DFT results

Within PBEsol, VAu4 in Fmmm is found to have a DOS within ~0.4 eV of EF of 0.652 states/eV per atom. Pd4PtTa in P2/m was studied in AM05, where its DOS within ~0.4 eV of EF equals 0.625 states/eV per atom. CoMn3B2 in Fmm2 was studied in r2SCAN, where its DOS within ~0.4 eV of EF equals 0.620 states/eV per atom, its spin polarization near the Fermi level equals 1.44 %, its highest phonon frequency at q = 0 for the cell used in the calculation equals 586.0 cm⁻¹ and its maximum local spin moment equals 2.691 μ_B. Within LDA, PbSn2Cu3 in R32 (in the unit cell of Ir3Sn2Pb) (remark: doubtful) is found to have a DOS within ~0.4 eV of EF of 0.350 states/eV per atom.